Simulation summary

Compound & System & Theory & TS distance between the N and Si atoms that become bonded [angstrom] & TS distance between the H and Si atoms that become bonded [angstrom] & TS bond length of the N–H bond that is cleaved [angstrom] & Lower bound on ν_imag at the transition state [cm⁻¹] \\
\hline
otherwise H-covered Si(110) & reaction NH3(g) → NH2* + H* (dissociative adsorption) at two top atoms that face each other across a trough (bare Si and bare Si), 1.25 nm² cell & r²SCAN+rVV10 & 1.85 & 1.87 & 1.34 & 1203 \\